DD-RSH-CAM gives Rh replacing As in monoclinic As₂Se₃ [C2/m, monoclinic] (4i Wyckoff site, 6 Se neighbours, mean distance 2.68 Å) (remark: this charge state isn't settled) a r_min(Rh–Se), charge state q = 0 of 2.47 Å, an off-center distance of the Rh dopant, charge state 0 of 0.18 Å, a r_min(Rh–Se), charge state q = -2 of 2.48 Å and an off-center distance of the Rh dopant, charge state -2 of 0.23 Å.
HSE predicts that Rh replacing Ge in cristobalite-like GeSe₂ [I4̄2d, tetragonal] has a r_min(Rh–Se), charge state q = +1 of 2.30 Å, an off-center distance of the Rh dopant, charge state +1 of 0.02 Å, a r_min(Rh–Se), charge state q = 0 of 2.33 Å, an off-center distance of the Rh dopant, charge state 0 of 0.26 Å, a r_min(Rh–Se), charge state q = -1 of 2.34 Å and an off-center distance of the Rh dopant, charge state -1 of 0.46 Å.